First-principles data

formula; symmetry; theory; ρ_calc [g cm⁻³]
Ni5As2; P63cm; r2SCAN; 9.01